First-principles data

Formula & Symmetry & Case & Method & Fermi-level DOS per atom [states/(eV atom)] \\
\hline
W & Im-3m & free-standing 0.94 nm diameter [111] nanowire, periodic cell containing 12 atoms & PBEsol on rescaled r²SCAN geometries & 0.999 \\